Simulation summary

At the r2SCAN+D3(BJ)-ATM level, LaAuAgGe<sub>2</sub> (I-4m2) shows a density of states within about 0.2 eV of the Fermi level of 0.257 states/eV per atom. At the DFT-LDA level, Ir<sub>2</sub>In<sub>2</sub>B (Immm) (under 4.5 GPa) shows a density of states within about 0.2 eV of the Fermi level of 0.310 states/eV per atom. According to DFT (PBEsol), Ta<sub>2</sub>Cu (I4/mcm) has a density of states within about 0.2 eV of the Fermi level of 0.714 states/eV per atom, a shear modulus (Hill average) of 97.70 GPa, a Young's modulus (Hill average) of 254.8 GPa, an elastic constant C11 of 328.0 GPa, an elastic constant C12 of 157.6 GPa and an elastic constant C13 of 161.0 GPa. According to DFT-LDA, MgScAuPt (P4mm) has a density of states within about 0.2 eV of the Fermi level of 0.445 states/eV per atom and a mean Fermi velocity of 6.795 10⁵ m/s. At the GAM level, Nb2SnSSe5 (P3m1) shows a density of states within about 0.2 eV of the Fermi level of 0.540 states/eV per atom. At the DFT (r2SCAN) level, VCo<sub>2</sub>Zn (P4/mmm) shows a density of states within about 0.2 eV of the Fermi level of 1.058 states/eV per atom and a mean Fermi velocity of 1.850 10⁵ m/s. According to DFT (r2SCAN), TaAu (P4/nmm) (on the lattice of TaPt) has a density of states within about 0.2 eV of the Fermi level of 0.936 states/eV per atom and a mean Fermi velocity of 3.070 10⁵ m/s. According to HSE12s+SOC, Y<sub>3</sub>Au<sub>2</sub>Ga (P4/mmm) has a density of states within about 0.2 eV of the Fermi level of 0.461 states/eV per atom, a shear modulus (Hill average) of 39.34 GPa, a Young's modulus (Hill average) of 101.5 GPa, an elastic constant C11 of 121.9 GPa, an elastic constant C12 of 58.43 GPa and an elastic constant C13 of 59.75 GPa. According to DFT (r2SCAN), VRuNi2 (P4/mmm) has a density of states within about 0.2 eV of the Fermi level of 0.917 states/eV per atom and a mean Fermi velocity of 2.358 10⁵ m/s. At the TPSS level, Ru<sub>2</sub>SiGe<sub>3</sub> (P3m1) shows a density of states within about 0.2 eV of the Fermi level of 0.520 states/eV per atom. At the DFT (PBEsol) level, K<sub>2</sub>SnSTe<sub>2</sub> (P3m1) shows a density of states within about 0.2 eV of the Fermi level of 0.659 states/eV per atom, an elastic constant C11 of 27.60 GPa, an elastic constant C12 of 27.47 GPa, an elastic constant C13 of 18.64 GPa, an elastic constant C33 of 55.80 GPa and an elastic constant C44 of 16.85 GPa. At the DFT (r2SCAN) level, RuSn<sub>2</sub> (I4/mcm) (+1% (110) biaxial strain) shows a density of states within about 0.2 eV of the Fermi level of 0.591 states/eV per atom, an energy relative to the unstrained cell of 2.915 meV/atom and a mean in-plane stress, positive in tension of 2.314 GPa. At the r2SCAN+SOC level, InGa3Sb2As2 (R3m) shows a density of states within about 0.2 eV of the Fermi level of 0.017 states/eV per atom. According to DFT (PBEsol), NiAs-type IrSn (+1.5% (11-20) biaxial strain) has a density of states within about 0.2 eV of the Fermi level of 0.383 states/eV per atom, a mean Fermi velocity of 7.923 10⁵ m/s, an energy relative to the unstrained cell of 5.186 meV/atom and a mean in-plane stress, positive in tension of 2.746 GPa. According to DFT-LDA, iron disilicide (P4/mmm) (-1.6% (001) biaxial strain) has a density of states within about 0.2 eV of the Fermi level of 0.370 states/eV per atom, a mean Fermi velocity of 2.713 10⁵ m/s, an energy relative to the unstrained cell of 8.462 meV/atom and a mean in-plane stress, positive in tension of -7.179 GPa. At the WC level, Sc4PSe3 (Pm-3m) (+2% biaxial strain in the (111) plane, other dimensions held) shows a density of states within about 0.2 eV of the Fermi level of 0.499 states/eV per atom, an energy relative to the unstrained cell of 9.622 meV/atom and a mean in-plane stress, positive in tension of 3.951 GPa.